Simulation summary

| crystal | space group | functional | average volume per atom [Å^3/atom] |
|---|---|---|---|
| Mg2SrH6 | #123 | PBE0 | 12.7 |